GGA-PBEsol run on rhombohedral LaAlO3 [R-3c], neutral La-on-Al antisite, 40-atom cell finished: mean outward shift of the defect site's first shell of neighbours = 0.263 Å, largest shift of a host atom = 0.398 Å
GGA-PBEsol run on CaCl2-type GeO2, neutral oxygen vacancy, (100)-oriented, in-plane biaxial strain of -1%, supercell size 24 atoms finished: mean outward shift of the defect site's first shell of neighbours = -0.059 Å, largest shift of a host atom = 0.125 Å
PBE+D3(BJ) run on monoclinic ordered W0.75Mo0.25S1.25Se0.75 [#8], neutral sulfur vacancy (site 5 of 5), 24 atoms/cell finished: mean outward shift of the defect site's first shell of neighbours = -0.035 Å, largest shift of a host atom = 0.055 Å
GGA-PBE run on tetragonal ScSi2TaO8 [#119], neutral tantalum vacancy, 48 atoms/cell finished: mean outward shift of the defect site's first shell of neighbours = 0.200 Å, largest shift of a host atom = 0.325 Å
r²SCAN run on half-Heusler LiMgAs, neutral magnesium vacancy, 48 atoms/cell finished: mean outward shift of the defect site's first shell of neighbours = 0.110 Å, largest shift of a host atom = 0.222 Å
GGA-PBEsol run on MoWSi4 [Cmmm], neutral Mo-on-W antisite, 36-atom cell finished: mean outward shift of the defect site's first shell of neighbours = -0.003 Å, largest shift of a host atom = 0.004 Å
GGA-PBE run on rhombohedral ordered Sn0.125Ge0.625Si0.25 [#160], neutral germanium vacancy (site 2 of 5), 32 atoms/cell finished: mean outward shift of the defect site's first shell of neighbours = -0.599 Å, largest shift of a host atom = 2.111 Å
r²SCAN run on orthorhombic PtPdGeSi [#26], neutral germanium vacancy, 32 atoms/cell finished: mean outward shift of the defect site's first shell of neighbours = -0.042 Å, largest shift of a host atom = 0.130 Å
GGA-PBE run on hexagonal WC, neutral tungsten vacancy, (0001)-oriented, in-plane biaxial strain of +0.5%, supercell size 36 atoms finished: mean outward shift of the defect site's first shell of neighbours = 0.103 Å, largest shift of a host atom = 0.117 Å
GGA-PBE run on tetragonal copper oxide (CuO) [#131], neutral copper vacancy, 32 atoms/cell finished: mean outward shift of the defect site's first shell of neighbours = 0.206 Å, largest shift of a host atom = 0.212 Å
PBE+D3(BJ) run on MoSSe [P3m1], neutral Se vacancy (site 4 of 4), 36-atom cell finished: mean outward shift of the defect site's first shell of neighbours = -0.028 Å, largest shift of a host atom = 0.030 Å
r²SCAN run on MgSiO3 [R3c], neutral Mg vacancy, 40-atom cell finished: mean outward shift of the defect site's first shell of neighbours = 0.091 Å, largest shift of a host atom = 0.168 Å
rev-vdW-DF2 run on NiPS3 [C2/m], neutral P vacancy, 30-atom cell finished: mean outward shift of the defect site's first shell of neighbours = -0.399 Å, largest shift of a host atom = 1.056 Å
r²SCAN run on GaAlAs2 [R3m], neutral As-on-Ga antisite (site 2 of 2), 32-atom cell finished: mean outward shift of the defect site's first shell of neighbours = 0.127 Å, largest shift of a host atom = 0.177 Å
GGA-PBEsol run on aluminum nitride (AlN), neutral nitrogen vacancy, (0001)-oriented, in-plane biaxial strain of +2.4%, supercell size 48 atoms finished: mean outward shift of the defect site's first shell of neighbours = -0.016 Å, largest shift of a host atom = 0.120 Å
PBE+D3(BJ) run on trigonal ordered SnS1.5Te0.5 [#156], neutral tin vacancy (next to 3 S and 3 Te), 24 atoms/cell finished: mean outward shift of the defect site's first shell of neighbours = 0.022 Å, largest shift of a host atom = 0.993 Å
GGA-PBEsol run on rhombohedral Pb3CdSe2Te2 [#166], neutral tellurium-on-selenium antisite, 32 atoms/cell finished: mean outward shift of the defect site's first shell of neighbours = 0.092 Å, largest shift of a host atom = 0.113 Å
PBE+D3(BJ) run on monoclinic ordered W0.75Mo0.25Te2 [#6], neutral tellurium vacancy (site 8 of 8), 24 atoms/cell finished: mean outward shift of the defect site's first shell of neighbours = 0.085 Å, largest shift of a host atom = 0.291 Å
GGA-PBE run on Y2Sc2InN5 [C2/m], neutral Y-on-Sc antisite, 30-atom cell finished: mean outward shift of the defect site's first shell of neighbours = 0.068 Å, largest shift of a host atom = 0.086 Å
GGA-PBE run on C15 CaPt2, neutral calcium vacancy, 24 atoms/cell finished: mean outward shift of the defect site's first shell of neighbours = -0.047 Å, largest shift of a host atom = 0.341 Å
GGA-PBEsol run on Ga2SbAs [P-4m2], neutral Sb-on-As antisite, 32-atom cell finished: mean outward shift of the defect site's first shell of neighbours = 0.125 Å, largest shift of a host atom = 0.140 Å
rev-vdW-DF2 run on trigonal GeBiSb3Te7 [#156], neutral antimony-on-tellurium antisite (site 4 of 7), 36 atoms/cell finished: mean outward shift of the defect site's first shell of neighbours = -0.079 Å, largest shift of a host atom = 0.087 Å
GGA-PBE run on In4AlAs5 [Cm], neutral As vacancy (site 1 of 5), 30-atom cell finished: mean outward shift of the defect site's first shell of neighbours = -0.046 Å, largest shift of a host atom = 0.867 Å
LDA run on cubic Mn-Pd compound MnPd [#221], neutral palladium vacancy, 32 atoms/cell finished: mean outward shift of the defect site's first shell of neighbours = -0.148 Å, largest shift of a host atom = 0.148 Å